DFT results

* tetragonal SrLaGaO4 (strontium lanthanum gallate) [I4mm]: r2SCAN mean on-site interatomic force constant (IFC) for Sr 133 N/m, mean on-site interatomic force constant (IFC) for La 184 N/m, mean on-site interatomic force constant (IFC) for Ga 298 N/m, mean on-site interatomic force constant (IFC) for O 156 N/m
* A15 Mo3Ge [Pm-3n]: r2SCAN mean on-site interatomic force constant (IFC) for Mo 236 N/m, mean on-site interatomic force constant (IFC) for Ge 173 N/m
* orthorhombic TiB (titanium monoboride) [Pnma]: r2SCAN mean on-site interatomic force constant (IFC) for Ti 239 N/m, mean on-site interatomic force constant (IFC) for B 219 N/m
* rhombohedral MgMnSe2 [R3m]: r²SCAN+rVV10 mean on-site interatomic force constant (IFC) for Mg 102 N/m, mean on-site interatomic force constant (IFC) for Mn 102 N/m, mean on-site interatomic force constant (IFC) for Se 115 N/m
* monoclinic CsC3N3Se3 [C2/c]: r²SCAN+rVV10 mean on-site interatomic force constant (IFC) for Cs 30 N/m, mean on-site interatomic force constant (IFC) for C 724 N/m, mean on-site interatomic force constant (IFC) for N 604 N/m, mean on-site interatomic force constant (IFC) for Se 165 N/m
* trigonal SrNi2F6 [P-31m]: r²SCAN+U mean on-site interatomic force constant (IFC) for Sr 122 N/m, mean on-site interatomic force constant (IFC) for Ni 246 N/m, mean on-site interatomic force constant (IFC) for F 110 N/m
* CuPt2RhO6 [Cmmm]: r2SCAN mean on-site interatomic force constant (IFC) for Cu 99 N/m, mean on-site interatomic force constant (IFC) for Pt 631 N/m, mean on-site interatomic force constant (IFC) for Rh 408 N/m, mean on-site interatomic force constant (IFC) for O 263 N/m
* marcasite iron disulfide: r2SCAN mean on-site interatomic force constant (IFC) for Fe 296 N/m, mean on-site interatomic force constant (IFC) for S 232 N/m
* orthorhombic Mg3MnN4 [Pmn21]: r2SCAN mean on-site interatomic force constant (IFC) for Mg 155 N/m, mean on-site interatomic force constant (IFC) for Mn 614 N/m, mean on-site interatomic force constant (IFC) for N 241 N/m
* orthorhombic YF3 (yttrium fluoride) [Cmcm]: r2SCAN mean on-site interatomic force constant (IFC) for Y 241 N/m, mean on-site interatomic force constant (IFC) for F 115 N/m
* orthorhombic Eu(SeO3)Cl [Pnma]: r2SCAN mean on-site interatomic force constant (IFC) for Eu 185 N/m, mean on-site interatomic force constant (IFC) for Se 523 N/m, mean on-site interatomic force constant (IFC) for Cl 47 N/m, mean on-site interatomic force constant (IFC) for O 216 N/m
* Ag4MnGe2S7 [Cc]: r2SCAN mean on-site interatomic force constant (IFC) for Ag 45 N/m, mean on-site interatomic force constant (IFC) for Mn 99 N/m, mean on-site interatomic force constant (IFC) for Ge 238 N/m, mean on-site interatomic force constant (IFC) for S 136 N/m
* BaCaAg2P2 [P-3m1]: r2SCAN mean on-site interatomic force constant (IFC) for Ba 67 N/m, mean on-site interatomic force constant (IFC) for Ca 63 N/m, mean on-site interatomic force constant (IFC) for Ag 72 N/m, mean on-site interatomic force constant (IFC) for P 92 N/m
* alpha-PbCl2-type manganese(II) fluoride: r²SCAN+U mean on-site interatomic force constant (IFC) for Mn 130 N/m, mean on-site interatomic force constant (IFC) for F 98 N/m
* tetragonal Zn3CoFe8O16 [P-4m2]: r²SCAN+U mean on-site interatomic force constant (IFC) for Zn 157 N/m, mean on-site interatomic force constant (IFC) for Co 187 N/m, mean on-site interatomic force constant (IFC) for Fe 248 N/m, mean on-site interatomic force constant (IFC) for O 199 N/m
* rhombohedral Ag3BO3 (silver orthoborate) [R-3c]: r2SCAN mean on-site interatomic force constant (IFC) for Ag 111 N/m, mean on-site interatomic force constant (IFC) for B 574 N/m, mean on-site interatomic force constant (IFC) for O 306 N/m
* MgPdPt2O6 [Cmmm]: r2SCAN mean on-site interatomic force constant (IFC) for Mg 93 N/m, mean on-site interatomic force constant (IFC) for Pd 418 N/m, mean on-site interatomic force constant (IFC) for Pt 661 N/m, mean on-site interatomic force constant (IFC) for O 284 N/m
* BaCuScSeS2 [Cmcm]: r2SCAN mean on-site interatomic force constant (IFC) for Ba 67 N/m, mean on-site interatomic force constant (IFC) for Cu 74 N/m, mean on-site interatomic force constant (IFC) for Sc 102 N/m, mean on-site interatomic force constant (IFC) for Se 130 N/m, mean on-site interatomic force constant (IFC) for S 98 N/m
* monoclinic PbZrO3 (lead zirconate) [P21/c]: r2SCAN mean on-site interatomic force constant (IFC) for Pb 123 N/m, mean on-site interatomic force constant (IFC) for Zr 314 N/m, mean on-site interatomic force constant (IFC) for O 157 N/m
* monoclinic MnTe2S6 [C2/m]: r²SCAN+rVV10 mean on-site interatomic force constant (IFC) for Mn 188 N/m, mean on-site interatomic force constant (IFC) for Te 137 N/m, mean on-site interatomic force constant (IFC) for S 98 N/m
* cubic Cd2Os2O7 (cadmium osmate) [Fd-3m]: r2SCAN mean on-site interatomic force constant (IFC) for Cd 116 N/m, mean on-site interatomic force constant (IFC) for Os 607 N/m, mean on-site interatomic force constant (IFC) for O 213 N/m
* rhombohedral K3Bi3HfSe8 [R-3m]: r²SCAN+rVV10 mean on-site interatomic force constant (IFC) for K 34 N/m, mean on-site interatomic force constant (IFC) for Bi 92 N/m, mean on-site interatomic force constant (IFC) for Hf 127 N/m, mean on-site interatomic force constant (IFC) for Se 83 N/m
* monoclinic CuSc2B4O10 [P21/c]: r2SCAN mean on-site interatomic force constant (IFC) for Cu 241 N/m, mean on-site interatomic force constant (IFC) for Sc 228 N/m, mean on-site interatomic force constant (IFC) for B 490 N/m, mean on-site interatomic force constant (IFC) for O 359 N/m
* tetragonal Ba2Ca2BiAsO [I4mm]: r²SCAN+rVV10 mean on-site interatomic force constant (IFC) for Ba 65 N/m, mean on-site interatomic force constant (IFC) for Ca 86 N/m, mean on-site interatomic force constant (IFC) for Bi 80 N/m, mean on-site interatomic force constant (IFC) for As 63 N/m, mean on-site interatomic force constant (IFC) for O 82 N/m
* A15 Mo3Ga [Pm-3n]: r2SCAN mean on-site interatomic force constant (IFC) for Mo 236 N/m, mean on-site interatomic force constant (IFC) for Ga 172 N/m
* tetragonal BeGaAlSe4 [I-4]: r2SCAN mean on-site interatomic force constant (IFC) for Be 111 N/m, mean on-site interatomic force constant (IFC) for Ga 159 N/m, mean on-site interatomic force constant (IFC) for Al 173 N/m, mean on-site interatomic force constant (IFC) for Se 142 N/m
* monoclinic W2SeS3 [Pm]: r²SCAN+rVV10 mean on-site interatomic force constant (IFC) for W 427 N/m, mean on-site interatomic force constant (IFC) for Se 214 N/m, mean on-site interatomic force constant (IFC) for S 225 N/m
* orthorhombic Ag3SbTe4 [Pmn21]: r²SCAN+rVV10 mean on-site interatomic force constant (IFC) for Ag 52 N/m, mean on-site interatomic force constant (IFC) for Sb 148 N/m, mean on-site interatomic force constant (IFC) for Te 96 N/m
* β-selenium dioxide: r²SCAN+rVV10 mean on-site interatomic force constant (IFC) for Se 475 N/m, mean on-site interatomic force constant (IFC) for O 241 N/m
* monoclinic Bi3O4F [P2/c]: r2SCAN mean on-site interatomic force constant (IFC) for Bi 242 N/m, mean on-site interatomic force constant (IFC) for O 162 N/m, mean on-site interatomic force constant (IFC) for F 34 N/m
* trigonal BaPtIrO6 [P312]: r2SCAN mean on-site interatomic force constant (IFC) for Ba 77 N/m, mean on-site interatomic force constant (IFC) for Pt 641 N/m, mean on-site interatomic force constant (IFC) for Ir 706 N/m, mean on-site interatomic force constant (IFC) for O 220 N/m
* trigonal BaGeTeO6 [P-31c]: r2SCAN mean on-site interatomic force constant (IFC) for Ba 90 N/m, mean on-site interatomic force constant (IFC) for Ge 425 N/m, mean on-site interatomic force constant (IFC) for Te 765 N/m, mean on-site interatomic force constant (IFC) for O 245 N/m